DFT results

r²SCAN+rVV10 gives Li$_2$PbBiCl$_8$ (space group P2/m) a V/N of 25.1 Å³ per atom. r²SCAN+U+rVV10 gives BaMnGe$_2$Cl$_8$ (space group P-1) a mean Bader atomic volume of barium of 27.7 Å³, a mean Bader atomic volume of manganese of 11.4 Å³, a mean Bader atomic volume of germanium of 19.7 Å³ and a mean Bader atomic volume of chlorine of 30.0 Å³. r²SCAN gives RbK₃Ru₂O₈ (space group P-3m1) a conduction-band effective mass of 6.30 m_e. r²SCAN+rVV10 predicts that C14H12O6S3 (space group C2/c) has a nearest-neighbour C–H distance of 1.08 Å, a nearest-neighbour C–O distance of 1.22 Å, a smallest carbon–carbon separation d$_{min}$ of 1.38 Å, a nearest-neighbour O–S distance of 1.44 Å and a nearest-neighbour C–S distance of 1.70 Å. r²SCAN gives Zr$_3$Co$_2$Al$_5$ (space group P4/mbm) a mean atomic spin moment of cobalt including its induced spin density of 0.18 μ_B. r²SCAN gives BaMg$_2$Si (space group P4/nmm) an average partial charge on barium by Bader partitioning of 1.09 e, an average partial charge on magnesium by Bader partitioning of 0.81 e and an average partial charge on silicon by Bader partitioning of -2.72 e. r²SCAN+U+rVV10 gives Cs$_2$VI$_5$Cl (space group Cm) a V 3d projected DOS at the Fermi level (states/eV per V atom) of 0.86, an I 5p projected DOS at the Fermi level (states/eV per I atom) of 0.35 and a Cl 3p projected DOS at the Fermi level (states/eV per Cl atom) of 0.14. r²SCAN predicts that Ba3Ag4Ge2 (space group C2/m) has an electric field gradient V$_{zz}$ at Ge of -7.56 ×10²¹ V/m², a η of the EFG at Ge of 0.47, a Ge quadrupolar coupling constant C$_Q$ (absolute value) of 35.8 MHz and a max. NQR freq. (Ge) of 5.86 MHz. r²SCAN predicts that La$_5$AgIn$_4$ (space group P4/mmm) has a nearest-neighbour La–Ag distance of 3.32 Å and a nearest-neighbour La–In distance of 3.40 Å. r²SCAN shifted to the HSE06 gap predicts that RbV$_2$SbO$_8$ (space group C2/m) has an E$_{onset}$ (direct absorption, α = 1/μm) of 4.65 eV, a calculated E$_{onset}$ − E$_g$ of 0.29 eV, an E$_{onset}$ (direct absorption, α = 10/μm) of 5.11 eV, a direct contribution to the absorption coefficient at 589 nm of 0.00 per μm and an ideal solar cell efficiency η (thickness L = 0.5 μm, direct absorption) of 0.0 %. r²SCAN+U predicts that TlSr2YCu2O7 (space group P4/mmm) has a Cu-site μ$_{spin}$ magnitude (incl. SOC) of 0.59 μ_B. r²SCAN predicts that Sr$_2$Ni$_2$In (space group Cmmm) has a nickel 3d occupation number per atom of 9.0, an occupied Ni 3d band center relative to the Fermi level of -1.55 eV, an indium 5s occupation number per atom of 1.6, an occupied In 5s band center relative to the Fermi level of -5.35 eV, an indium 5p occupation number per atom of 2.6 and an occupied In 5p band center relative to the Fermi level of -1.54 eV. r²SCAN+U gives Na2MoReO6 (space group P21/c) an average partial charge on sodium by Bader partitioning of 0.90 e, an average partial charge on molybdenum by Bader partitioning of 2.26 e, an average partial charge on rhenium by Bader partitioning of 2.98 e and an average partial charge on oxygen by Bader partitioning of -1.17 e. r²SCAN+rVV10 predicts that U2H2BrCl3 (space group P3m1) has an effective mass of holes in the a–b plane of 12 m_e. r²SCAN gives KCrP$_2$S$_7$ (space group C2) a shear modulus of 12.0 GPa, an elastic modulus (E) of 30.2 GPa, a ν of 0.26, a ρ of 2.37 g/cm^3, a bulk modulus of elasticity of 18.2 GPa and a Ranganathan–Ostoja-Starzewski anisotropy index of 3.5. r²SCAN gives YTi4Rh5 (space group P4/mmm) an Y 4d projected DOS at the Fermi level (states/eV per Y atom) of 0.45, a Ti 3d projected DOS at the Fermi level (states/eV per Ti atom) of 0.99 and a Rh 4d projected DOS at the Fermi level (states/eV per Rh atom) of 0.53. r²SCAN+rVV10 shifted to the HSE06 gap gives CaAl$_2$Br$_8$ (space group C2/m) a zero-frequency electronic refractive index of 1.76, an ion-clamped dielectric constant of 3.08, a n(589 nm) of 1.79, a long-wavelength refractive-index anisotropy of 0.038, a birefringence Δn at 589 nm of 0.040 and an Abbe number of 36. r²SCAN+rVV10 gives C$_{13}$H$_{13}$FN$_2$OS (space group P-1) a m$_h$* (8° from b) of 3.4 m_e, a hole effective mass along a direction 19° from [10−1] of 9.2 m_e and a hole effective mass along a direction 21° from [111] of 24 m_e. r²SCAN predicts that Ca$_3$IrN$_3$ (space group P6$_3$/m) has an average interband dielectric loss factor ε″ over the 800–2500 nm band of 5.5. r²SCAN predicts that K2Cu5(OH)4Cl8·2H2O (space group Pc) has a ratio of bulk modulus to shear modulus of 2.19, a longitudinal speed of sound of 3.63 km/s, a shear wave velocity of 1.94 km/s, an average elastic wave velocity v$_m$ of 2.16 km/s, a Debye temperature θ$_D$ of 259 K and a glass limit of κ$_{lat}$ of 0.68 W m-1 K-1. r²SCAN predicts that HgCo(SCN)4 (space group I-4) has a valence band effective density of states N$_v$ at 300 K of 2.9e+20 per cm³, a spacing between the uppermost valence band and the next one of like spin of 0.04 eV and a separation of the valence-band edges of the two spin channels of 0.45 eV. r²SCAN+rVV10 predicts that K$_3$ScS$_3$ (space group C2/m) has an average partial charge on potassium by Bader partitioning of 0.81 e, an average partial charge on scandium by Bader partitioning of 1.78 e and an average partial charge on sulfur by Bader partitioning of -1.41 e. r²SCAN predicts that LaMgPt$_2$Ge$_2$ (space group P-3m1) has a shear modulus of 43.7 GPa, an elastic modulus (E) of 117 GPa, a ν of 0.33, a ρ of 9.91 g/cm^3, a bulk modulus of elasticity of 112 GPa and a Ranganathan–Ostoja-Starzewski anisotropy index of 0.72. r²SCAN+rVV10 predicts that CeAsTe (space group I4/mmm) has a DOS at E$_F$ with SOC of 0.75 per eV per atom. r²SCAN+U+rVV10 predicts that (NH$_4$)$_3$KCu$_2$Cl$_8$·4H$_2$O (space group P-4) has an average partial charge on potassium by Bader partitioning of 0.87 e, an average partial charge on copper by Bader partitioning of 1.18 e, an average partial charge on oxygen by Bader partitioning of -1.23 e, an average partial charge on nitrogen by Bader partitioning of -1.15 e, an average partial charge on hydrogen by Bader partitioning of 0.54 e and an average partial charge on chlorine by Bader partitioning of -0.71 e. r²SCAN predicts that Sr$_2$Y$_2$Sn$_2$S (space group I4/mmm) has an interband imaginary permittivity ε″ at 3 eV of 8.6 and an interband imaginary permittivity ε″ at 5 eV of 5.2. r²SCAN predicts that Sc4GaS2 (space group Cmcm) has an average interband dielectric loss factor ε″ over the 800–2500 nm band of 25. r²SCAN gives rhombohedral Zn<sub>2</sub>Au<sub>4</sub>CuMg (space group R-3m) an average partial charge on magnesium by Bader partitioning of 1.64 e, an average partial charge on copper by Bader partitioning of 0.35 e, an average partial charge on gold by Bader partitioning of -0.78 e and an average partial charge on zinc by Bader partitioning of 0.57 e. r²SCAN gives CaSc3Pd4 (space group P4/mmm) a real permittivity ε′ at 633 nm of -5.6 and an imaginary part of the dielectric constant at a wavelength of 633 nm of 6.0. r²SCAN gives Eu$_5$(BO$_3$)$_3$F (space group Pnma) an oxygen 2p occupation number per atom of 4.8, a mean energy of the filled oxygen 2p states measured from the valence band edge of -6.66 eV, a fluorine 2p occupation number per atom of 5.5 and a mean energy of the filled fluorine 2p states measured from the valence band edge of -7.50 eV. r²SCAN+U+rVV10 predicts that CsCuMnCl$_5$ (space group C2/c) has an electron DOS effective mass of 2.3 m_e, an effective density of states in the conduction band at 300 K of 8.9e+19 per cm³, a splitting between the lowest CB and the next like-spin CB of 0.00 eV, an energy distance to the bottom of the conduction band of opposite spin of 3.50 eV, a hole effective mass of 1.4 m_e and a density of states effective mass of holes of 1.8 m_e. r²SCAN predicts that Ca$_4$Pd (space group Ibam) has an interband imaginary permittivity ε″ at 3 eV of 1.9 and an interband imaginary permittivity ε″ at 5 eV of 2.9.